Computed values

We ran HSE06 on r2SCAN+rVV10 geometries on a Pca2_1 Hf<sub>0.5</sub>Zr<sub>0.5</sub>O<sub>2</sub> (100) slab in vacuum (6 cation layers) (polar c axis, layer-by-layer Hf/Zr ordering, 1 adsorbed HCl per face per 26 Å² surface unit cell) (remark: not checked against measurements; the bare film is only metastable) and found that its energy change from the bare film (per HCl taken up, negative if favorable) is -1.359 eV.